{"compound": "La4InAlTiTa4O20", "space_group": "No. 2", "method": "r2SCAN meta-GGA", "ΔE_f [eV atom⁻¹]": -3.26}
{"compound": "YCuO2", "space_group": "No. 11", "method": "r2SCAN+U", "D_calc [g/cm^3]": 4.93, "formation energy with respect to competing phases [meV per atom]": 48}
{"compound": "CsLiScIn3", "space_group": "No. 129", "method": "r2SCAN+rVV10", "calculated energy gap [eV]": 0.00}
{"compound": "Ba2FeO3I", "space_group": "No. 129", "method": "r2SCAN+rVV10", "D_calc [g/cm^3]": 5.88, "formation energy with respect to competing phases [meV per atom]": 31, "E_coh [eV atom⁻¹]": 5.18}
{"compound": "B2 VMn", "system": "(211) surface plane", "method": "r2SCAN meta-GGA", "surface energy σ [J/m2]": 2.45}
{"compound": "AlSiCN", "space_group": "No. 156", "method": "r2SCAN meta-GGA", "D_calc [g/cm^3]": 3.25, "E_coh [eV atom⁻¹]": 6.10}
{"compound": "Ta4W18AsP", "space_group": "P4mm", "method": "r2SCAN meta-GGA", "cell volume per atom [Å3/atom]": 16.0}
{"compound": "Ca3Mn2(CN2)5", "space_group": "No. 12", "method": "r2SCAN+rVV10", "cell volume per atom [Å3/atom]": 12.9}
{"compound": "ordered MgW0.5Mo2.5S4", "space_group": "No. 1", "method": "HSE06 hybrid DFT", "calculated direct gap E_g^dir [eV]": 1.97, "calculated fundamental gap including spin–orbit effects [eV]": 1.87}
{"compound": "ZrGe", "space_group": "No. 63", "method": "r2SCAN meta-GGA", "D_calc [g/cm^3]": 7.25, "formation energy with respect to competing phases [meV per atom]": 12, "E_coh [eV atom⁻¹]": 5.65, "total DOS at the Fermi energy [per eV per atom]": 0.29}
{"compound": "Ti5Si", "space_group": "R32", "method": "r2SCAN meta-GGA", "D_calc [g/cm^3]": 4.58, "formation energy with respect to competing phases [meV per atom]": 53, "E_coh [eV atom⁻¹]": 4.99, "total DOS at the Fermi energy [per eV per atom]": 0.73}
{"compound": "La3Y3IrGa2", "space_group": "No. 189", "system": "(21-30) surface plane", "method": "DFT (PBEsol)", "surface energy σ [J/m2]": 1.09}
{"compound": "Mo2Te3Se", "space_group": "P-6m2", "system": "start: r²SCAN", "method": "GW (G0W0@r2SCAN)", "calculated energy gap [eV]": 0.58}
{"compound": "CuAu", "space_group": "C2/m", "method": "r2SCAN meta-GGA", "net spin moment [Bohr magnetons per atom]": 0.00}
{"compound": "Al2Ti3N4", "space_group": "No. 164", "method": "r2SCAN meta-GGA", "net spin moment [Bohr magnetons per atom]": 0.00}
{"compound": "Zn2InNbN4", "space_group": "No. 31", "system": "(120) surface plane", "method": "r2SCAN+rVV10", "surface energy σ [J/m2]": 1.37}